DFT results

r2SCAN run on amorphous Ga2O3 (a-Ga2O3), Ga atom (bonded to 4 O at 1.82 to 1.94 Å), quenched, defect-free, sample ID 7 (remark: such values missed their lab check; a learned potential made the glass) finished: ⁷¹Ga quadrupole coupling constant (C_Q) = 15.6 MHz, asymmetry parameter η of the electric field gradient tensor = 0.24
HSE06 on r2SCAN geometries run on amorphous Ga-Zn-O with Ga:Zn = 5:1, Ga atom (bonded to 5 O at 1.86 to 2.02 Å), quenched, defect-free, sample ID 7 (remark: such values missed their lab check; a learned potential made the glass) finished: ⁷¹Ga quadrupole coupling constant (C_Q) = 9.6 MHz
HSE06 on r2SCAN geometries run on amorphous Ga-Zn-O with Ga:Zn = 1:2, Ga atom (bonded to 4 O; 3.86 Å from the defect) at an O vacancy holding one H (charge +1; as H on metal; the missing O was bonded to 2 Ga and 1 Zn; nearest metals Ga at 2.1 Å, Zn at 2.3 Å, Ga at 2.4 Å, Ga at 3.0 Å and Zn at 3.2 Å) (remark: such values missed their lab check; a learned potential made the glass; includes a lasting rearrangement of the glass) finished: ⁷¹Ga quadrupole coupling constant (C_Q) = 22.9 MHz
LAK on r2SCAN geometries run on In-Ga-Zn oxide (amorphous, 3:1:2 metal atomic ratio), Ga atom (bonded to 5 O; 3.73 Å from the defect) at interstitial H (charge +1; as a hydroxyl; nearest metals Zn at 2.4 Å, In at 2.5 Å, Zn at 2.7 Å, In at 2.8 Å and Ga at 2.8 Å) (remark: such values missed their lab check; a learned potential made the glass) finished: ⁷¹Ga quadrupole coupling constant (C_Q) = -5.5 MHz